When Li2BeTe2 [I-42d] is calculated with DFT (r2SCAN), the E_form is -0.8 eV per atom.
When scandium lead carbide (Sc2PbC) [No. 166] is calculated with DFT (PBEsol), the incompressibility is 93 GPa.